Calculated properties

According to transition-state theory on HSE06-D3(BJ)//r²SCAN+rVV10, the reaction C2H3O2* + H* → AcOH at a full inhibitor layer of acetic acid (bound by AcOH + NH2* → C2H3O2* + NH3; 4.3 per nm²) on NH$_2$/NH-terminated amorphous Si$_3$N$_4$ (4.3 NH$_2$/nm², 4.3 NH/nm²) (lateral cell area: 1.16 nm²) (remark: r2SCAN+rVV10 missed its lab check on layers' densities and losses; a higher saddle may lie on the way; its edge-sharing tetrahedra may be unusually reactive; one patch of a glass that a learned potential made; the loss may only thin the layer; the saddle may be that of another motion; the slab has a lower form) has a log10 of the net rate per site in s⁻¹, ignoring competing reactions (150 °C) of -30.4, a log10 of the net rate per site in s⁻¹, ignoring competing reactions (250 °C) of -21.1, a log10 of the net rate per site in s⁻¹, ignoring competing reactions (350 °C) of -14.9 and a log10 of the net rate per site in s⁻¹, ignoring competing reactions (450 °C) of -10.4.

At the LC-ωPBE level, an N dangling bond (backed by three Ga) near the interface of Si3N4 on the polar faces of Al0.25Ga0.75N (0.9 Å into the Al0.25Ga0.75N from interface 2, the N face, (000-1), of Al0.25Ga0.75N against Si3N4, total charge 0, reaction: N• + H2 → N-H + H) (remark: one path at one site in one model; the released atom ends up bonded, not free; the start is hardly a minimum; not checked against measurements) shows a forward barrier of 0.10 eV and a reaction energy (final less initial state) of -1.11 eV.

According to PBEsol + Landauer transport, the Mg-substituted (112)[1-10] STGB (Mo site) of C11b MoSi$_2$ (solute coverage of 1.22 nm⁻²) (remark: the same calculation in r2SCAN missed its lab check on pure metals' clean boundaries; the functionals differ widely on the added resistance; may not be converged; sensitive to the cell, as the crystal has few channels) has a specific resistance added to the clean boundary's of -1 fΩ m², a specific resistance of 12.7 fΩ m², a mean electron reflection probability of 64.7 % and a Landauer conductance per area of 0.05093 ×10¹⁵ S/m².

At the PBEsol level, TiO$_2$ in its rutile form ((001) film strained to take up 50% of its lattice mismatch with SnO$_2$, single-domain I-4 phase, ideal rutile frame with a ≤ b, at 0 K and constant strain) (remark: the same calculation in r2SCAN+rVV10 missed its lab check; the field probably drives it into or near another form; undoped rutile TiO2 comes out much too soft) shows a permittivity between fields of ±1 MV/cm (normal to the film) of 520, a polarization induced by 1 MV/cm (normal to the film) of 46.24 μC/cm² and an energy density stored at 1 MV/cm (normal to the film) of 23.31 J/cm³.

According to collision-limit rate theory on r²SCAN-D4//ωB97X-D3(BJ), the gas-phase protolysis CuCl + (CH3)2NNH2 → Cu(CH3N(CH3)NH) + HCl (remark: the same calculation in ωB97M-V missed its lab check on rates; no saddle was found, and the real rate may be far lower; the pair may be trapped as a complex) has a log10 of an upper bound on the rate constant in cm³ molecule⁻¹ s⁻¹ (100 °C, high-pressure limit) of -21.3, a log10 of an upper bound on the rate constant in cm³ molecule⁻¹ s⁻¹ (200 °C, high-pressure limit) of -18.8, a log10 of an upper bound on the rate constant in cm³ molecule⁻¹ s⁻¹ (300 °C, high-pressure limit) of -17.2 and a log10 of an upper bound on the rate constant in cm³ molecule⁻¹ s⁻¹ (400 °C, high-pressure limit) of -16.1.

At the r²SCAN with spin–orbit coupling level, LaGa6 [P4/nbm] (r2SCAN structure) shows a mean Fermi velocity of 9.15 ×10⁵ m/s.

At the RPBE level, W [Im-3m] (under a constant hydrostatic pressure of 4 GPa, in tension along [100], other stresses relaxed, stress and strain counted from the hydrostatic state) (remark: not checked against measurements) shows an ideal tensile strength (first peak of the true stress) of 28.5 GPa and an engineering tensile strain at the peak stress of 15 %.

According to HSE06 on r²SCAN geometries, a Ga atom (with a share of the trapped electrons; neighbours O at 1.90, 1.93 and 1.97 Å; nearest metal Zn at 2.41 Å; 2.93 Å from the defect) at an O vacancy holding one H (charge -1; as H on metal; the missing O was bonded to 1 Ga and 2 Zn; nearest metals Zn at 1.8 Å, Zn at 2.1 Å, Zn at 2.7 Å, Zn at 2.7 Å and Ga at 2.9 Å) in Ga-Zn-O in the amorphous phase (Ga:Zn at. ratio 1:5) (remark: such values missed their lab check; a learned potential made the glass; metals trap two of the electrons, and in HSE06 such forms are almost never as stable as charge +1) has a quadrupole coupling C_Q of ⁷¹Ga of 36.9 MHz and a field-gradient asymmetry η of 0.52.